{"compound": "Al11N12Na", "space_group": "R3, rhombohedral", "system": "far configuration", "method": "HISS", "remark": "doubtful: the cell, or its vacuum, may be too small for this result", "net spin moment of the cell [μB]": 2}
{"compound": "Au4Ga3InSr2", "space_group": "P-4m2, tetragonal", "system": "neutral V(Au) (site 1 of 3), 30-atom cell, μi = μi(pure element)", "method": "r²SCAN", "defect formation energy [eV]": 1.16}